Computed values

| compound | space group | functional | result |
|---|---|---|---|
| Ba<sub>3</sub>CaO<sub>9</sub>Pa<sub>2</sub> | P-3m1 | DFT (r2SCAN) | electron density-of-states effective mass 17 m₀; 300 K effective density of conduction-band states N<sub>C</sub> 1.7e+21 cm⁻³; energy of the next conduction band above the lowest one 0.00 eV; effective hole mass 1.8 m₀; hole density-of-states effective mass 3.8 m₀; N<sub>v</sub> at room temperature 1.9e+20 cm⁻³ |
| TlPaCl5 | C2/c | r²SCAN+rVV10 | electron density-of-states effective mass 16 m₀; 300 K effective density of conduction-band states N<sub>C</sub> 1.6e+21 cm⁻³; spacing of the two lowest conduction bands in the spin channel of the CBM 0.10 eV; hole density-of-states effective mass 28 m₀; N<sub>v</sub> at room temperature 3.8e+21 cm⁻³; energy offset ΔE to the next same-spin valence band 2.46 eV |
| F<sub>5</sub>NiY | C2/c | r²SCAN+U | electron density-of-states effective mass 19 m₀; 300 K effective density of conduction-band states N<sub>C</sub> 2.1e+21 cm⁻³; spacing of the two lowest conduction bands in the spin channel of the CBM 0.24 eV; effective hole mass 37 m₀; hole density-of-states effective mass 23 m₀; N<sub>v</sub> at room temperature 2.7e+21 cm⁻³ |
| Cl<sub>5</sub>Fr<sub>2</sub>OPa | I4mm | r²SCAN+rVV10 | electron density-of-states effective mass 27 m₀; 300 K effective density of conduction-band states N<sub>C</sub> 3.6e+21 cm⁻³; energy of the next conduction band above the lowest one 0.20 eV; effective hole mass 11 m₀; hole density-of-states effective mass 14 m₀; N<sub>v</sub> at room temperature 1.4e+21 cm⁻³ |